Simulation summary

* LaRb₃F₆ (P4₂/mcm): r²SCAN net moment 0.00 μB per atom
* Sr₃Tc₂O₉H₄ (C2): r2SCAN+rVV10 net moment 0.00 μB per atom
* LuB3O6 (Pca21): r²SCAN net moment 0.00 μB per atom
* Pd₂CsF₅ (Imma): PBE net moment 0.00 μB per atom